Simulation summary

We ran PET-MAD-S 1.6 (machine-learned potential) on Bi on the Ge site (Bi<sub>Ge</sub>) (next to 3 Se and 3 Te) in rhombohedral ordered Sn<sub>0.5</sub>Ge<sub>0.5</sub>Se<sub>0.25</sub>Te<sub>0.75</sub> [R3m, rhombohedral] (substituted fraction x = 1/8) and found that its substitutional energy is -0.22 eV. We ran GGA-PBEsol on C on the N site (C<sub>N</sub>) (site 6 of 7) in monoclinic TiZr<sub>5</sub>HfN<sub>7</sub> [Cm, monoclinic] (substituted fraction x = 1/21) and found that its substitutional energy is 1.71 eV. We ran optB86b-vdW on In substituting for Al in V6AlSn [Pm-3] (1 in 4) (remark: doubtful: it includes the strain energy of another functional's geometry) and found that its substitutional energy is 0.90 eV. When P on the Ge site (P<sub>Ge</sub>) (next to 4 Ge) in orthorhombic ordered Ge<sub>0.75</sub>Si<sub>0.25</sub> [Pmm2, orthorhombic] (substituted fraction x = 1/24) is calculated with MACE-MPA-0 (machine-learned potential), the substitutional energy is -0.01 eV. We ran r²SCAN on P on the C site (P<sub>C</sub>) in trigonal NbTaCN [P3m1, trigonal] (substituted fraction x = 1/9) and found that its substitutional energy is 0.47 eV. We ran PET-OMAD-S (machine-learned potential) on Al on the Hg site (Al<sub>Hg</sub>) in monoclinic HgRbSbSe<sub>3</sub> [P2<sub>1</sub>/c, monoclinic] (substituted fraction x = 1/4) and found that its substitutional energy is -1.36 eV. When Sn on the Ga site (Sn<sub>Ga</sub>) (site 2 of 3) in trigonal Ga<sub>2</sub>ZnSc<sub>3</sub> [P-3m1, trigonal] (substituted fraction x = 1/12) is calculated with GGA-PBEsol, the substitutional energy is 0.05 eV. We ran r²SCAN on S on the O site (S<sub>O</sub>) (site 3 of 3) in monoclinic Ir<sub>3</sub>Sr<sub>2</sub>O<sub>8</sub> [C2/m, monoclinic] (substituted fraction x = 1/16) and found that its substitutional energy is 2.00 eV. When Mn on the Nb site (Mn<sub>Nb</sub>) in cubic Nb<sub>3</sub>Te [Pm-3n, cubic] (substituted fraction x = 1/24) is calculated with GGA-PBEsol, the substitutional energy is 1.18 eV. When Nb substituting for Ta in TaW7 [P-4m2] (1 in 4) is calculated with SevenNet-0 (machine-learned potential), the substitutional energy is 0.22 eV. When Bi on the Ge site (Bi<sub>Ge</sub>) (site 2 of 9) in monoclinic ordered Sn<sub>0.125</sub>Ge<sub>0.5625</sub>Si<sub>0.3125</sub> [Cm, monoclinic] (substituted fraction x = 1/27) is calculated with GGA-PBEsol, the substitutional energy is 1.39 eV. When Pb on the Mg site (Pb<sub>Mg</sub>) in monoclinic CuAu<sub>3</sub>Mg [C2/c, monoclinic] (substituted fraction x = 1/6) is calculated with WC (remark: doubtful: it includes the strain energy of another functional's geometry), the substitutional energy is 1.98 eV. We ran GGA-PBEsol on Nb substituting for W in W2B [I4/mcm] (1 in 16) and found that its substitutional energy is -0.43 eV. When B substituting for Si (site 1 of 2) in CuInSi2O6 [R3] (1 in 8) is calculated with GGA-PBEsol, the substitutional energy is 3.04 eV. When Sr on the In site (Sr<sub>In</sub>) in fluorite-type In<sub>2</sub>Au (substituted fraction x = 1/16) is calculated with r2SCAN+SOC, the substitutional energy is -0.46 eV. We ran r²SCAN on Gd substituting for Mo in scheelite-type BaMoO4 [I41/a] (1 in 4) and found that its substitutional energy is 5.03 eV. When As substituting for P (site 2 of 2) in Y6P3TeSe2 [P-1] (1 in 9) is calculated with DFT-LDA (remark: doubtful: it includes the strain energy of another functional's geometry), the substitutional energy is 0.28 eV. When As on the Ge site (As<sub>Ge</sub>) (4-fold site) in orthorhombic InIr<sub>4</sub>Sr<sub>2</sub>Ge<sub>3</sub> [C222, orthorhombic] (substituted fraction x = 1/9) is calculated with HSE (remark: doubtful: it includes the strain energy of another functional's geometry), the substitutional energy is 0.08 eV. We ran r²SCAN on Hf substituting for Co in hcp Co [P63/mmc] (1 in 36) and found that its substitutional energy is 0.42 eV. When Sn on the In site (Sn<sub>In</sub>) in orthorhombic In<sub>2</sub>Pt<sub>8</sub>P [Cmmm, orthorhombic] (substituted fraction x = 1/6) is calculated with r²SCAN, the substitutional energy is 0.19 eV. We ran HSE on P on the Sb site (P<sub>Sb</sub>) (site 4 of 5) in monoclinic Al<sub>6</sub>AsSb<sub>5</sub> [Cm, monoclinic] (substituted fraction x = 1/30) (remark: doubtful: it includes the strain energy of another functional's geometry) and found that its substitutional energy is -0.62 eV. We ran r²SCAN on Mn on the vanadium site (Mn<sub>V</sub>) in monoclinic Pt<sub>4</sub>V [C2/m, monoclinic] (substituted fraction x = 1/6) (remark: doubtful) and found that its substitutional energy is 0.17 eV. When Mn substituting for Ta in Ta2O5 [Cmmm] (1 in 12) is calculated with r²SCAN, the substitutional energy is 6.69 eV. We ran HSE on Sb on the Mg site (Sb<sub>Mg</sub>) (next to 3 Se and 1 Te) in monoclinic Cd<sub>4</sub>Mg<sub>2</sub>Se<sub>3</sub>Te<sub>3</sub> [Cm, monoclinic] (substituted fraction x = 1/6) and found that its substitutional energy is 3.69 eV.